Task: estimate the r2SCAN result for MgTi4C2Se [P-6m2].
Answer: ΔEf -0.86 eV per atom

Task: estimate the r2SCAN result for OsP4 [No. 12].
Answer: ΔEf 0.02 eV per atom

Task: estimate the the learned potential PET-MAD, at its own relaxed structure and not DFT's result for HfTe2O6 [P3].
Answer: MLIP-relaxed volume 15.59 A^3/atom, E_form (relaxed and evaluated with an ML potential) -1.919 eV per atom and MLIP E_hull (MLIP-relaxed structure) 48 meV/atom

Q: What does r2SCAN give for MgTi4C2S [P-6m2]?
A: The cell volume per atom is 14.0 A^3/atom.